DFT results

r²SCAN-D4/SMD//B3LYP-D4 run on aqueous cleavage of the Hf-O bond of Hf(OH)3-OAl(OH)2(H2O) (a cluster model of doped or mixed HfO2) by acid hydrolysis with H3O⁺, 3 more waters included explicitly, 1 mol dm⁻³ etchant, proceeds by hydrolysis (remark: this method missed its lab check; includes the metal's uptake of water; the metal may hold too few waters; forms with a further bridge, which can be much lower, were left out) finished: Gibbs free energy of the reactant complex relative to the separated reactants at 25 °C = -89.6 kJ mol⁻¹, Gibbs energy of activation Δ‡G from separated reactants (hafnium–oxygen bond cleavage, T = 25 °C) = -46.9 kJ mol⁻¹, Gibbs free energy of the product complex relative to the separated reactants at 25 °C = -76.2 kJ mol⁻¹
ωB97M-V/SMD//B3LYP-D4 run on NH₃-promoted aqueous-phase hydrolysis of the Ta-O linkage in the TaO(OH)₂-OTaO(OH)₂ cluster representing Ta₂O₅, 3 more waters included explicitly, 1 mol dm⁻³ etchant, proceeds by hydrolysis (remark: this method missed its lab check; includes the metal's uptake of water; the metal may hold too few waters; forms with a further bridge, which can be much lower, were left out) finished: Gibbs free energy of the reactant complex relative to the separated reactants at 25 °C = -92.1 kJ mol⁻¹, Gibbs free energy of the product complex relative to the separated reactants at 25 °C = -27.6 kJ mol⁻¹
DLPNO-CCSD(T)/CBS//B3LYP-D4 plus ωB97M-V/SMD solvation run on B-O bond cleavage in B(OH)₂-OSi(OH)₃ (a borosilicate glass cluster model) by HF with H₃O⁺ in aqueous solution, explicit solvation by 3 extra waters, 1 molar etchant in preassociated form, associative channel (remark: this method missed its lab check) finished: Gibbs free energy of the reactant complex relative to the separated reactants at 25 °C = 30.5 kJ mol⁻¹, ΔG_TS1 referenced to the separate reactants (B–F bond making and H transfer, T = 25 °C) = 54.0 kJ mol⁻¹, relative free energy ΔG of the adduct IM1 at 25 °C (separated reactants taken as zero) = 21.3 kJ mol⁻¹, relative Gibbs energy of the adduct INT2 (25 °C, separated reactants as zero) = 6.5 kJ mol⁻¹, free energy of TS3 with respect to the isolated reactants at 25 °C for B–O bond cleavage with 2 hydrogen transfers = 44.6 kJ mol⁻¹, Gibbs free energy of the product complex relative to the separated reactants at 25 °C = 21.5 kJ mol⁻¹
LC-ωPBE-D3(BJ)/SMD//B3LYP-D4 run on aqueous cleavage of the P-O bond of PO(OH)2-OSi(OH)3 (a cluster model of phosphosilicate glass) by water (helped by H3PO4), extra explicit waters: 3, etchant: 1 M, mechanism: associative (remark: this method missed its lab check) finished: Gibbs free energy of the reactant complex relative to the separated reactants at 25 °C = -4.3 kJ mol⁻¹, G_rel of the 1st TS (P–O formation with 2-fold H transfer, 25 °C, separated reactants as reference) = 90.7 kJ mol⁻¹, relative Gibbs energy of the intermediate adduct (25 °C, separated reactants taken as zero) = 77.7 kJ mol⁻¹, Gibbs free energy ΔG at 25 °C of the second transition state, involving cleavage of the P–O bond and 2 hydrogen transfers, referenced to infinitely separated reactants = 97.7 kJ mol⁻¹, Gibbs free energy of the product complex relative to the separated reactants at 25 °C = -8.2 kJ mol⁻¹
r²SCAN-D4/SMD//B3LYP-D4 run on aqueous cleavage of the B-O bond of [B(OH)3-OSiH3]⁻ (a cluster model of borosilicate glass) by water, 3 further explicit waters, in pure water, dissociative path (remark: this method missed its lab check) finished: Gibbs free energy of the reactant complex relative to the separated reactants at 25 °C = -3.0 kJ mol⁻¹, Gibbs energy of the first transition state relative to the separated reactants (B-O breaks, 25 °C) = 27.6 kJ/mol, free energy of the bond-cleaved intermediate (no replacement group bound) with respect to the isolated reactants at 25 °C = -7.9 kJ mol⁻¹, ΔG_TS2 relative to the free reactants (B-O bond forming, T = 25 °C) = 26.9 kJ mol⁻¹, Gibbs free energy of the product complex relative to the separated reactants at 25 °C = 9.3 kJ mol⁻¹
r²SCAN-D4/SMD//B3LYP-D4 run on aqueous cleavage of the Si-Si bond of SiH(OH)-SiH2 in the ring SiH(OH)(SiH2)3 (a cluster model of amorphous silicon) by F⁻, extra explicit waters: 3, etchant: 1 M, mechanism: associative (remark: this method missed its lab check) finished: Gibbs free energy of the reactant complex relative to the separated reactants at 25 °C = 13.9 kJ mol⁻¹, Gibbs free energy change at 25 °C from the separated reactants to transition state 1 (Si-F bond-forming step) = 33.7 kJ mol⁻¹, relative free energy ΔG of the adduct IM1 at 25 °C (separated reactants taken as zero) = 17.1 kJ mol⁻¹, Gibbs energy of the 2nd intermediate with respect to the infinitely separated reactants at 25 °C (bond ruptured, new group attached to the centre) = -11.0 kJ mol⁻¹, free energy of the third activated complex (H transfer) relative to the sum of the individual reactant free energies at 25 °C = -6.4 kJ mol⁻¹, Gibbs free energy of the product complex relative to the separated reactants at 25 °C = -105.1 kJ mol⁻¹
PBE0-D3(BJ)/SMD//B3LYP-D4 run on borosilicate glass B-O scission by H₃PO₄ (aqueous, cluster model BF₂-OSi(OH)₃), extra explicit waters: 3, etchant: 1 M, mechanism: associative (remark: this method missed its lab check) finished: Gibbs free energy of the reactant complex relative to the separated reactants at 25 °C = 6.7 kJ mol⁻¹, relative free energy ΔG of the adduct IM1 at 25 °C (separated reactants taken as zero) = -36.8 kJ mol⁻¹, relative Gibbs energy of the adduct INT2 (25 °C, separated reactants as zero) = -17.4 kJ mol⁻¹, Gibbs free energy of the product complex relative to the separated reactants at 25 °C = -27.2 kJ mol⁻¹
PBE0-D3(BJ)/SMD//B3LYP-D4 run on aqueous cleavage of the Si-O bond of Si(OH)3-OCH3 (a cluster model of deposited SiO2) by HF, extra explicit waters: 3, etchant: 1 M, mechanism: associative (remark: this method missed its lab check) finished: Gibbs free energy of the reactant complex relative to the separated reactants at 25 °C = 10.0 kJ mol⁻¹, Gibbs free energy change at 25 °C from the separated reactants to transition state 1 (Si-F bond-forming step) = 65.4 kJ mol⁻¹, relative free energy ΔG of the adduct IM1 at 25 °C (separated reactants taken as zero) = 36.1 kJ mol⁻¹, Gibbs free energy of TS2 (2 H transfers) relative to the separated reactants at 25 °C = 41.6 kJ mol⁻¹, relative Gibbs energy of the adduct INT2 (25 °C, separated reactants as zero) = 21.3 kJ mol⁻¹, Gibbs free energy of TS3 (Si-O bond cleavage) relative to the separated reactants at 25 °C = 24.8 kJ mol⁻¹
PBE0-D3(BJ)/SMD//B3LYP-D4 run on SiGe oxide etching by aqueous HF plus H₃O⁺ (cluster GeF₃-OSiH₃, Ge-O bond broken), explicit solvation by 3 extra waters, 1 molar etchant in preassociated form, associative channel (remark: this method missed its lab check) finished: Gibbs free energy of the reactant complex relative to the separated reactants at 25 °C = 39.8 kJ mol⁻¹, relative free energy ΔG of the adduct IM1 at 25 °C (separated reactants taken as zero) = 3.5 kJ mol⁻¹, ΔG‡ of TS2 (Ge–O bond making with H transfer, 25 °C) measured from the separated reactants = 17.6 kJ mol⁻¹, relative Gibbs energy of the adduct INT2 (25 °C, separated reactants as zero) = -2.5 kJ mol⁻¹, Gibbs energy ΔG at 25 °C of the third intermediate (an adduct) referenced to infinitely separated reactants = -7.9 kJ mol⁻¹, Gibbs free energy of the product complex relative to the separated reactants at 25 °C = -2.7 kJ mol⁻¹
LC-ωPBE-D3(BJ)/SMD//B3LYP-D4 run on reaction in which the F⁻ anion splits the Si–O bond of Si(OH)₃–OHf(OH)₃ (a cluster model of hafnium silicate) in water, extra explicit waters: 3, etchant: 1 M, mechanism: associative (remark: this method missed its lab check; includes the metal's uptake of water; the metal may hold too few waters; forms with a further bridge, which can be much lower, were left out) finished: Gibbs free energy of the reactant complex relative to the separated reactants at 25 °C = -38.7 kJ mol⁻¹, Gibbs free energy change at 25 °C from the separated reactants to transition state 1 (Si-F bond-forming step) = 26.4 kJ mol⁻¹, relative Gibbs energy of the intermediate adduct (25 °C, separated reactants taken as zero) = -9.2 kJ mol⁻¹, free energy of the second transition state (Si–O bond breaking) relative to the isolated reactants at 25 °C = 11.3 kJ mol⁻¹, Gibbs free energy of the product complex relative to the separated reactants at 25 °C = -11.6 kJ mol⁻¹
ωB97M-V/SMD//B3LYP-D4 run on aqueous cleavage of the B-N bond of B(OH)2-NHB(NH2)2 (a cluster model of boron nitride) by HF2⁻, extra explicit waters: 3, etchant: 1 M, mechanism: associative (remark: this method missed its lab check) finished: Gibbs free energy of the reactant complex relative to the separated reactants at 25 °C = 28.0 kJ mol⁻¹, Gibbs free energy change at 25 °C from the separated reactants to transition state 1 (B-F bond-forming step) = 58.6 kJ mol⁻¹, relative free energy ΔG of the adduct IM1 at 25 °C (separated reactants taken as zero) = 30.2 kJ mol⁻¹, Gibbs free energy of TS2 (2 H transfers) relative to the separated reactants at 25 °C = 55.3 kJ mol⁻¹, relative Gibbs energy of the adduct INT2 (25 °C, separated reactants as zero) = 4.5 kJ mol⁻¹, Gibbs free energy of TS3 (B-N bond cleavage) relative to the separated reactants at 25 °C = 24.1 kJ mol⁻¹
ωB97M-V/SMD//B3LYP-D4 run on aqueous cleavage of the Si-Si bond of SiF-Si under the dimer of a nine-atom cage cut from Si(100) and capped with H (a cluster model of silicon) by F⁻, extra explicit waters: 3, etchant: 1 M, mechanism: associative (remark: this method missed its lab check) finished: Gibbs free energy of the reactant complex relative to the separated reactants at 25 °C = 27.6 kJ mol⁻¹, relative free energy ΔG of the adduct IM1 at 25 °C (separated reactants taken as zero) = 17.6 kJ mol⁻¹, Gibbs energy of the 2nd intermediate with respect to the infinitely separated reactants at 25 °C (bond ruptured, new group attached to the centre) = 49.2 kJ mol⁻¹, G_rel of intermediate 3 (bond cleaved, new substituent on the central atom, 25 °C, zero at isolated reactants) = 56.8 kJ mol⁻¹, Gibbs free energy of the fourth transition state (H transfer) relative to the separated reactants at 25 °C = 56.8 kJ mol⁻¹, Gibbs free energy of the product complex relative to the separated reactants at 25 °C = -90.3 kJ mol⁻¹